Hg2 Se1 Sn2 Te3 in R-3m / DFT (PBEsol) / ΔHf -0.19 eV per atom
Ca2BiNbO6 in C2/m / MACE-MPA-0 (machine-learned potential) / bulk modulus B0 128 GPa